Computed values

zinc platinum bismuth oxide (ZnPtBi2O8) (space group #10) / r2SCAN (remark: doubtful: the average over energy may be far from the value at the Fermi level itself, and can even change the other way) / DOS near EF (about ±0.4 eV) 0.239 states/eV per atom